With HSE12s, we obtain for Nb2GaC (space group R-3m) an average DOS within approximately ±0.2 eV of the Fermi level of 0.381 states/eV per atom and an average v_F of 5.632 10⁵ m/s.
With r²SCAN, we obtain for SrCaP4 (space group C2) (at 1 GPa) an average volume per atom of 21.9 Å^3/atom.
Calculations on ZrTa3Pt2Ge4 (space group P1) (P1 ordered phase, 44% dissimilar pairs) with GGA-PBEsol yield an average DOS within approximately ±0.4 eV of the Fermi level of 0.390 states/eV per atom and an energy relative to the Cm ordering of -4.592 meV atom⁻¹.
With LDA, we obtain for Ca2Al3Ga5 (space group Amm2) (+3% biaxial strain in the (010) plane, other dimensions held) an average DOS within approximately ±0.2 eV of the Fermi level of 0.244 states/eV per atom.
Calculations on CsRb3Pt2Sb4 (space group Amm2) with MACE-MPA-0 (machine-learned potential) yield a ΔE_f of -0.47 eV per atom.
Calculations on Na4SrCSe (space group P-6m2) with r2SCAN+rVV10 yield a calculated E_gap of 0.00 eV.
Calculations on C4H10 (space group P21/c) (under 3 GPa) with mTASK yield an electron effective mass of 1.14 m₀.
With SevenNet-0 (machine-learned potential), we obtain for CaLaFe4Si4 (space group P4/mmm) a ΔE_f of -0.59 eV per atom.
With r²SCAN, we obtain for CsNaOsO4 (space group I-4) (-1% uniaxial strain along [001]) an average volume per atom of 23.3 Å^3/atom.
Calculations on Hf3ZrPd4Ge4 (space group Cm) (-0.5% [100] uniaxial strain) with HSE yield a calculated E_gap of 0.00 eV.
With GGA-PBEsol, we obtain for Cr3Ni (space group Pm-3n) ((001)-plane biaxial strain: +1%) an average DOS within approximately ±0.2 eV of the Fermi level of 1.471 states/eV per atom, a strain energy of 3.652 meV atom⁻¹ and an average in-plane stress (σ_xx + σ_yy)/2 (tensile > 0) of 5.412 GPa.
Calculations on NaZnBi (space group P4/nmm) with LDA yield an average DOS within approximately ±0.2 eV of the Fermi level of 0.127 states/eV per atom.
With MACE-MPA-0 (machine-learned potential), we obtain for HgGaC4N4S4 (space group I-4) (remark: doubtful: it relaxed to a cell whose proportions differ from the given one's by over 8%) an average volume per atom of 23.6 Å^3/atom.
With GGA-PBEsol, we obtain for Nb2VCr (space group P4/mmm) an incompressibility of 202 GPa.
Calculations on MnAlB (space group C2/m) ((001)-plane biaxial strain: +1.2%) with r²SCAN yield an average volume per atom of 10.4 Å^3/atom.
Calculations on LiTiRhPb (space group F-43m) (cell parameters taken from LiZrRhPb) with r²SCAN yield a calculated E_gap of 1.01 eV.